Calculated properties

Crystal, Space group, System, Functional, Result
tetragonal perovskite SRO, I4/mcm, "Be_Ru defect, 1 of 8 replaced", GGA-PBEsol, density of states within about 0.4 eV of the Fermi level 0.526 states/eV per atom; spin polarisation near the Fermi level -0.34 %; net spin moment of the cell 9.729 μB; largest spin moment on one atom 1.069 μB
scandium monoselenide (ScSe), P6̄m2, -, r2SCAN+SOC, density of states within about 0.4 eV of the Fermi level 1.009 states/eV per atom
Hf3Ru2Ir, P4/mmm, "neutral Hf vacancy (next to 8 Ru), 24-atom cell", BLYP, density of states within about 0.4 eV of the Fermi level 0.327 states/eV per atom
Ta7Nb9, Pm-3m, -, GGA-PBEsol, density of states within about 0.4 eV of the Fermi level 1.391 states/eV per atom